DFT-r2SCAN predicts that a Si vacancy with added 2 H near the interface of pseudomorphic Si0.5Ge0.5 on Si(001) (3.4 Å into the Si from interface 1) (remark: one site in one model; this method missed its lab check) has a Si-H bond length, charge state 0 of 1.478 Å, an ωe of the Si-H stretch, charge state 0 of 2224 cm⁻¹, an anharmonic ν(Si-H), q = 0 of 2142 cm⁻¹, a harmonic Si–²H stretching frequency, charge state 0 of 1600 cm⁻¹ and a ν_anh(Si-D), charge 0 of 1558 cm⁻¹. DFT-r2SCAN gives an O vacancy with added H near the interface of SiO2 on Si0.75Ge0.25(001) strained to Si (5.6 Å into the amorphous SiO2 from interface 1) (remark: one site in one model; this method missed its lab check) a Si-H bond length, charge state +1 of 1.469 Å, an ωe of the Si-H stretch, charge state +1 of 2287 cm⁻¹, an anharmonic ν(Si-H), q = +1 of 2221 cm⁻¹, a harmonic Si–²H stretching frequency, charge state +1 of 1646 cm⁻¹ and a ν_anh(Si-D), charge +1 of 1611 cm⁻¹.